Computed values

With PBEsol ΔSCF on r2SCAN+rVV10 geometries, we obtain for a surface O atom (bonded to 3 Al; 3.2 Å below the adsorbate-free surface's top heavy atom) beside reacted MeOH (split into CH3O (on Al) and H (on O)) on bare amorphous Al2O3 (coverage 0.90 per nm²) (remark: one small patch, and a learned potential made the glass; other products may be lower) an O 1s binding energy (referenced to the vacuum level of the adsorbate-free surface, calibrated to one measured line) of 537.07 eV and an O 1s BE shift from the substrate signal of 0.18 eV.
With HSE06 ΔSCF on r2SCAN+rVV10 geometries, we obtain for a surface O atom (bonded to Si, and to Al of the adsorbate; 0.4 Å below the adsorbate-free surface's top heavy atom; one of 2 alike) beside the adsorbed product of the step O-H* + O-AlCl2* → (O)2AlCl* + HCl (earlier: AlCl3 monomer binds at O-H and loses Cl as HCl) on OH-terminated α-cristobalite SiO2(101) bearing 4.9 single Si–OH groups per square nanometer (adsorbed at a surface density of 0.61 × 10¹⁴ per cm²) (remark: its lab check passed, but had no case like this; the product may have lower forms) an O 1s binding energy (referenced to the vacuum level of the adsorbate-free surface, calibrated to one measured line) of 537.10 eV and an O 1s BE shift from the substrate signal of -0.85 eV.
Calculations on an O atom (in C9H21O3Ti; bonded to C and Ti; accepting an H bond from O; one of 3 alike) of the adsorbed product of the step O-H* + Ti(OiPr)4 → O-Ti(OiPr)3* + iPrOH on hydroxylated wurtzite ZnO(10-10) slab with surface densities of 3.0 terminal OH, 3.0 bridging OH and 3.0 H2O per nm² (adsorbed at a surface density of 0.75 × 10¹⁴ per cm²) with PBEsol ΔSCF on r2SCAN+rVV10 geometries (remark: its lab check passed, but had no case like this; the product may have lower forms) yield an O 1s binding energy (referenced to the vacuum level of the adsorbate-free surface, calibrated to one measured line) of 535.84 eV and an O 1s BE shift from the substrate signal of 0.79 eV.
Calculations on an O atom (in Cl2MoO2; bonded to Mo) of reacted MoO2Cl2 (turned into Cl2FMoO2 (with F from the slab, on F and Ti)) on fluorinated anatase TiO2(101) slab with F densities of 5.2 nm⁻² (terminal) and 5.2 nm⁻² (bridging) (adsorbed at a surface density of 0.86 × 10¹⁴ per cm²) with PBEsol ΔSCF on r2SCAN+rVV10 geometries (remark: its lab check passed, but had no case like this; other products may be lower) yield an O 1s binding energy (referenced to the vacuum level of the adsorbate-free surface, calibrated to one measured line) of 538.48 eV and an O 1s BE shift from the substrate signal of 1.22 eV.
Calculations on a surface O atom (bonded to Hf, and to Ta of the adsorbate; accepting an H bond from O; level with the adsorbate-free surface's top heavy atom) beside the adsorbed product of the step O-Ta(NtBu)(NEt2)2* + H2O → O-Ta(NtBu)(NEt2)(OH)* + HNEt2 (earlier: Ta(NtBu)(NEt2)3 binds at O-H and loses NEt2 as HNEt2) on hydroxylated monoclinic HfO2(-111) surface (2.3 terminal OH/nm², 2.3 bridging OH/nm²) (adsorbed at a surface density of 0.76 × 10¹⁴ per cm²) with HSE06 ΔSCF on r2SCAN+rVV10 geometries (remark: its lab check passed, but had no case like this; the product may have lower forms) yield an O 1s binding energy (referenced to the vacuum level of the adsorbate-free surface, calibrated to one measured line) of 535.53 eV and an O 1s BE shift from the substrate signal of 0.33 eV.
Calculations on an O atom (bonded to 1 Pt at 2.05 Å and 2 Zr at 2.07 to 2.14 Å; 2.1 Å into the amorphous ZrO2 from the electrode's outer plane) in a stack of Pt(111)/amorphous ZrO2/Pt(111) stack with r2SCAN ΔSCF (remark: atoms' shifts narrowly missed their lab check; one small model of the interface; the oxide's binding energies are probably too high) yield an O 1s CEBE (zero at E_F, scale calibrated to one measured line) of 529.20 eV.
Calculations on an O atom (bonded to N, and to Zr of the surface) of intact adsorbed N2O on hydroxylated monoclinic ZrO2(-111), with 4.5 bridging OH per nm² (coverage 0.75 per nm²) with PBEsol ΔSCF on r2SCAN+rVV10 geometries (remark: its lab check passed, but had no case like this; less sure, as electrons probably drifted into a level that the hole pulls down) yield an O 1s binding energy (referenced to the vacuum level of the adsorbate-free surface, calibrated to one measured line) of 540.41 eV and an O 1s BE shift from the substrate signal of 5.58 eV.
Calculations on an O atom (in C13H17HfO; bonded to C and Hf) of reacted Hf(MeCp)2Me(OMe) (split into C13H17HfO (on O) and CH3 (on Ru)) on (2×2)-O/Ru(0001) (0.25 ML, hcp hollow) (adsorbed at a surface density of 0.57 × 10¹⁴ per cm²) with PBEsol ΔSCF on r2SCAN+rVV10 geometries (remark: its lab check passed, but had no case like this; other products may be lower) yield a binding energy of the O 1s photoemission line (zero at the Fermi level, calibrated using one measured line) of 531.02 eV.
With PBEsol ΔSCF on r2SCAN+rVV10 geometries, we obtain for a surface O atom (bonded to 2 Ga, and to Sn of the adsorbate; 1.6 Å below the adsorbate-free surface's top heavy atom) beside the adsorbed product of the step O-Sn(NMe2)3* + H2O → O-Sn(NMe2)2(OH)* + HNMe2 (earlier: Sn(NMe2)4 binds at O-H and loses NMe2 as HNMe2) on am-InGaZnO4 with a surface OH concentration of 6.9 per nm² (adsorbed at a surface density of 0.86 × 10¹⁴ per cm²) (remark: its lab check passed, but had no case like this; one small patch, and a learned potential made the glass; the surface is metastable, as it has a lower form; the product may have lower forms) an O 1s binding energy (referenced to the vacuum level of the adsorbate-free surface, calibrated to one measured line) of 535.24 eV and an O 1s BE shift from the substrate signal of 0.60 eV.